Calculated properties

At the r2SCAN+rVV10 level, interstitial F in cristobalite-like GeSe2 in I-42d shows a r_min(F–Ge), charge state q = +1 of 1.84 Å and a r_min(F–Ge), charge state q = -1 of 1.87 Å. At the DFT-r2SCAN level, an interstitial F atom (F_i) in α-quartz GeO2 shows a r_min(F–Ge), charge state q = +1 of 1.89 Å and a r_min(F–Ge), charge state q = 0 of 1.85 Å.